The (010) surface of TiAs2 (Pnnm) (3.3 Å film) was studied in PET-MAD-S 1.6 (machine-learned potential) (remark: doubtful), where its specific surface energy equals 0.8 J/m².
ErVO4 (I41/amd) was studied in DFT (PBE), where its formation enthalpy equals -2.9 eV/atom.
Within DFT (PBE), a two-dimensional structure of WMoO6 (tungsten molybdenum oxide) (Pm) (2L) is found to have a calculated smallest valence-to-conduction band gap at the same k-point of 1.615 eV.
A (110) surface slab of Pd (palladium) (t ≈ 8 Å, outermost Pd atoms replaced with Pt) was studied in DFT (PBE), where its average DOS within approximately ±0.2 eV of the Fermi level equals 2.316 states/eV per atom.
A15 Ta3Ge was studied in DFT (r2SCAN), where its average DOS within approximately ±0.4 eV of the Fermi level equals 0.820 states/eV per atom.
BiAlS3 (bismuth aluminum sulfide) (P3m1) was studied in HSEsol, where its calculated smallest valence-to-conduction band gap at the same k-point equals 2.315 eV.
Within DFT (PBE), a neutral vacant Zr site (VZr) (site 2 of 4) in Zr8CN7 (P-1) (32 atoms per supercell) is found to have an average DOS within approximately ±0.4 eV of the Fermi level of 0.275 states/eV per atom.
The (100) surface of NbNO (I41md) (7.8 Å film) was studied in HSE06@PBE, where its ionization energy equals 7.2 eV.